Task: estimate the PBE+D3(BJ) result for Sb4S3Se3 (P21/m) (-1% biaxial strain in the (001) plane).
Answer: atomic volume 24.7 Å^3/atom